Simulation summary

When orthorhombic V2W7N10 (Pmm2) is calculated with r²SCAN (remark: the magnetic order is undecided), the magnetic moment per atom is 0.07 μ_B/atom.

We ran r²SCAN on HoCo2Si2 (I4/mmm) (remark: 4f moments left out) and found that its magnetic moment per atom is 0.00 μ_B/atom.

We ran r²SCAN on orthorhombic Cu2ZnSiS4 (copper zinc silicon sulfide) (Pmn21) and found that its magnetic moment per atom is 0.00 μ_B/atom.

When triclinic VMo6S8 (P1) is calculated with r²SCAN, the magnetic moment per atom is 0.09 μ_B/atom.

When BaCuSi (P63/mmc) is calculated with r2SCAN+rVV10, the magnetic moment per atom is 0.00 μ_B/atom.

We ran r2SCAN+rVV10 on K3Ir4P4 (I4/mmm) and found that its magnetic moment per atom is 0.00 μ_B/atom.

We ran r²SCAN on rhombohedral Pd5Be4P (R-3m) and found that its magnetic moment per atom is 0.00 μ_B/atom.

We ran r²SCAN on tetragonal Th3AsN3 (P42/mnm) and found that its magnetic moment per atom is 0.00 μ_B/atom.

We ran r²SCAN on trigonal Cs2NaGdH2F4 (P-3m1) (remark: the magnetic order is undecided) and found that its magnetic moment per atom is 0.70 μ_B/atom.

We ran r²SCAN on monoclinic PbMgMo3O12 (P21/c) and found that its magnetic moment per atom is 0.00 μ_B/atom.

We ran r²SCAN on NaWO3F (Cmc21) and found that its magnetic moment per atom is 0.00 μ_B/atom.

When orthorhombic Rb2Co3Ga13 (Amm2) is calculated with r2SCAN+rVV10, the magnetic moment per atom is 0.00 μ_B/atom.